Calculated properties

With optB88-vdW//r²SCAN+rVV10, we obtain for the reaction RuO4 → RuO3* + O* on Mo(110)-(2×1)-O (0.5 ML, threefold hollow sites) (1.12 nm² cell) (remark: r2SCAN+rVV10 missed its lab check on barriers; a higher saddle may lie on the way; other bonds change too) a ΔETS (vs. separated reactants) of -6.00 eV.